| compound | system | functional | remark | result |
|---|---|---|---|---|
| single magnesium atom on the (0001) face of ruthenium | - | r2SCAN+rVV10 | this method missed its lab check on barriers; the program warned about an electronic state | lowest-barrier direction's hop activation energy 0.064 eV |
| antipolar orthorhombic (Pbca) ZrO2 with Si on 3.12% of the cation sites | stress-free, one quasi-random Zr31SiO64 cell | HSE06 on r2SCAN+rVV10 geometries | not checked against measurements | energy of the highest filled state with respect to the polar Pca2_1 phase's, with the anions as the alignment reference 0.06 eV; ΔE$_C$ relative to the polar Pca21 phase (aligned at the anions) -0.27 eV |